free-standing (-101) slab of monoclinic (P21/c) HfO2 with 3 cation layers, uncovered surfaces by r2SCAN+rVV10 (remark: not checked against measurements; the film left that phase as it relaxed, and what it became depends on the search) → average bond length d_avg in cation layer 1 from the surface (mean of both sides of the slab) 2.063 Å, average bond length d_avg in cation layer 2 from the surface (mean of both sides of the slab) 2.119 Å
a free-standing (001) film of 7 cation layers cut from tetragonal (P42/nmc) Hf0.5Zr0.5O2, indexed on a 3.6 × 3.6 × 5.2 Å cell, Hf and Zr in alternate planes, bare by r2SCAN+rVV10 (remark: not checked against measurements) → average bond length d_avg in cation layer 1 from the surface (mean of both sides of the slab) 2.049 Å, average bond length d_avg in cation layer 2 from the surface (mean of both sides of the slab) 2.112 Å, average bond length d_avg in cation layer 3 from the surface (mean of both sides of the slab) 2.134 Å, average bond length d_avg in cation layer 4 from the surface (mean of both sides of the slab) 2.139 Å
unsupported 8-cation-layer ZrO2 (112) slab cleaved from the tetragonal P42/nmc phase, 3 adsorbed HCl per face per 37 Å² surface unit cell, indices based on a 3.6 × 3.6 × 5.2 Å unit cell by r2SCAN+rVV10 (remark: not checked against measurements; it may have no barrier to the lower form; only metastable) → average bond length d_avg in cation layer 1 from the surface (mean of both sides of the slab) 2.217 Å, average bond length d_avg in cation layer 2 from the surface (mean of both sides of the slab) 2.165 Å, average bond length d_avg in cation layer 3 from the surface (mean of both sides of the slab) 2.127 Å, average bond length d_avg in cation layer 4 from the surface (mean of both sides of the slab) 2.149 Å
suspended 6-cation-layer-thick TiO2 membrane cut parallel to the (001) plane of anatase (I41/amd), 2×2 supercell, 1 H2O adsorbed on each surface per 57 Å² cell by r2SCAN+rVV10 (remark: not checked against measurements) → average bond length d_avg in cation layer 1 from the surface (mean of both sides of the slab) 1.873 Å, average bond length d_avg in cation layer 2 from the surface (mean of both sides of the slab) 1.944 Å, average bond length d_avg in cation layer 3 from the surface (mean of both sides of the slab) 1.945 Å